First-principles data

Calculations on an O atom (of a hydroxyl; neighbours In at 2.22 Å (which has 6 O), In at 2.25 Å (6 O), Zn at 2.32 Å (5 O); H at 0.976 Å; 0.98 Å from the defect) at interstitial H (charge +1; as a hydroxyl; nearest metals Zn at 2.3 Å, In at 2.7 Å, In at 2.7 Å, In at 2.8 Å and Zn at 3.0 Å) in InGaZnO4 (amorphous, quench rate = 3 K/ps) (1 eV broadening, energy scale calibrated to ZnO's measured peak) with LAK with a full core hole on r²SCAN geometries (remark: not checked against measurements; a learned potential made the glass) yield a cross section at the 1st of 2 maxima in the O K-edge NEXAFS spectrum of 1.34 Mb and a σ_peak (O K-edge, 2nd of 2 peaks) of 1.13 Mb.